Calculated properties

Os on Al's site in amorphous Al2O3 (mean over sites, Fermi level at the valence band's top, against hcp Os and fcc Al) was studied in DFT-r2SCAN (remark: the same calculation in HSE06 failed its lab check; a learned potential made the glass), where its E_f (q = +3) equals 5.64 eV, its E_f (q = +2) equals 5.44 eV, its E_f (q = +1) equals 6.45 eV, its E_f (q = 0) equals 8.55 eV and its E_f (q = -1) equals 11.51 eV.